Computed values

At the r²SCAN+rVV10 level, a Ni atom (in C10H10Ni; bonded to 8 C) of reacted NiCp2 (inserted into a surface Si-Si bond) on OH- and H-passivated Si(100)-2×1 (one of each per dimer, OH lining one side of the row and H the other) (adsorbate coverage of 0.85 per nm²) (remark: the surface is metastable, as it has a lower form; other products may be lower) shows a minimum bond distance r_min(Ni–C) of 1.89 angstrom, a largest bonded Ni–C distance of 2.15 angstrom and a height along the surface normal, measured from the adsorbate-free slab's topmost heavy atom of 2.7 angstrom.